First-principles data

amorphous Al2O3 with 7.2 OH per nm², reaction O-H* + SiMe2(nBu)(NMe2) → O-SiMe2(nBu)* + HNMe2 (SiMe2(nBu)(NMe2) = butyl(dimethylamino)dimethylsilane), 2.22 nm² cell
functional: HSE06-D3(BJ)//r2SCAN+rVV10
remark: not checked against measurements; one patch of a glass that a learned potential made; the slab has a lower form
reaction energy from the separated reactants to the adsorbed products: -1.71 eV
ΔE, separated reactants → separated products: -1.29 eV
energy required to desorb the gaseous product: 0.43 eV

reaction Ir(MeCp)(cod)* → Ir(cyclo[C(CH2)CHCHCHCH])(cod)* + H* on Ir(111), cod: 1,5-cyclooctadiene
functional: RPBE//rev-vdW-DF2
transition-state energy referenced to the vapor-phase reactant: 1.05 eV

amorphous In2O3, H atom (of a hydroxyl; nearest O at 0.995 and 1.71 Å; its O has In at 2.20 Å (which has 5 O), In at 2.21 Å (5 O), In at 2.62 Å (6 O)) at interstitial H (charge +1; as a hydroxyl; nearest metals In at 2.6 Å, In at 2.7 Å, In at 2.8 Å, In at 2.9 Å and In at 3.1 Å)
functional: r2SCAN
remark: such values missed their lab check, which had only other elements; a learned potential made the glass
²H quadrupole coupling constant C_Q: 0.207 MHz
quadrupole asymmetry parameter η: 0.07

TiN(111) with a full O layer on the sites of the next N layer and one third of the O terminated by H, versus amorphous SiO2 (4.1 OH/nm²), initial uptake of HfCl4 after the inhibitor (dimethylamino)trimethylsilane (100 Pa; a full layer wherever it stays), precursor partial pressure 10 Pa
functional: transition-state theory on rev-vdW-DF2//r2SCAN+rVV10 (no better than guessing on published processes)
remark: this method missed its lab check on sticking probabilities; first steps on ideal surfaces, not a film's selectivity; one patch of a glass that a learned potential made; the slab has a lower form; this approach missed its lab check on selectivity; uptake on SiO2 may be too high; uptake on oxidised TiN is rough
log₁₀ of the uptake selectivity ratio, oxidized TiN over SiO2, at 150 °C: 16.5
log₁₀ of the uptake selectivity ratio, oxidized TiN over SiO2, at 250 °C: 14.3

TaN [P-6m2], unsupported nanowire of diameter 0.75 nm with its axis along [2-1-10], made, 12-atom Ta6N6 repeat unit, axial transport at 300 K
functional: PBEsol on rescaled r2SCAN geometries
remark: not checked against measurements; functionals differ widely on its moments
ballistic conductance at -0.2 eV relative to the Fermi level: 4.63 G₀
ballistic conductance at -0.1 eV relative to the Fermi level: 3.55 G₀
ballistic conductance at +0.1 eV relative to the Fermi level: 5.56 G₀
ballistic conductance at +0.2 eV relative to the Fermi level: 5.30 G₀

the first intermediate in the aqueous oxidation of the Si-Si bond of SiH2-SiH2 in the ring SiH2(SiH2)3 (a cluster model of amorphous silicon) by HO2⁻, 3 further explicit waters, etchant at 1 mol/L, multistep oxidation; at this point: with the bond whole
functional: ωB97M-V/SMD//B3LYP-D4
Si-Si Wiberg bond order (bond to the leaving group): 0.90
IAO net charge q(Si) of the central atom: 0.13 e
IAO atomic charge on the departing Si atom: 0.56 e

rutile GeO2, interstitial hydrogen atom adjacent to a nitrogen substitutional on oxygen (H_{i}–N_{O}), charge 0, atom: O with 3 Ge at 1.89 to 1.94 Å, 2.0 Å from the defect
functional: HSE06 ΔSCF on r2SCAN geometries
remark: such values missed their lab check
O 1s XPS chemical shift relative to the defect-free host: 0.05 eV

chlorine-terminated m-HfO2(-111) with a Cl surface density of 9.2 nm⁻², reaction HfBr4* → Hf vacancy + HfBr4(g) at a top Hf atom (originally bonded to 4 O and 3 Cl), in-plane supercell area: 1.31 nm2
functional: rev-vdW-DF2//r2SCAN+rVV10
remark: not checked against measurements; includes the strain of a crowded layer; may include a rearrangement of the surface
energy cost of releasing the etch product from the surface into the gas phase: 1.19 eV

electron-impact ion-pair formation from gas-phase MoO2Br giving MoOBr⁺ and O⁻
functional: r2SCAN-D4//ωB97X-D3(BJ)
remark: not checked against measurements
thermochemical onset at 0 K: 13.21 eV

LaCu2 [P6/mmm]
functional: r2SCAN
remark: not checked against measurements
G/A (ballistic) across (0001): 0.508 ×10¹⁵ S/m²
G/A (ballistic) across (10-10): 0.692 ×10¹⁵ S/m²
G/A (ballistic) across (11-20): 0.717 ×10¹⁵ S/m²
G/A (ballistic) across (10-11): 0.647 ×10¹⁵ S/m²
ballistic conductance per area, mean over all planes: 0.662 ×10¹⁵ S/m²

bare Mo(110) slab, C atom (bonded to 3 H and Si; one of 2 alike) of intact adsorbed SiMe2(NMe2)2, surface concentration Γ = 0.89 nm⁻²
functional: r2SCAN ΔSCF on r2SCAN+rVV10 geometries
remark: its lab check passed, but had no case like this; at best metastable, as a reacted form is lower; the hole is probably overscreened in this small cell
C 1s binding energy (referenced to the Fermi level, calibrated to one measured line): 284.74 eV

Hf0.5Zr0.5O2 with the tetragonal P42/nmc structure, +1% biaxial strain relative to the polar phase's (001) plane, lowest-energy orientation for this phase, one Hf16Zr16O64 SQS cell
functional: LDA
remark: not checked against measurements
average ion-clamped dielectric constant ε_∞: 5.35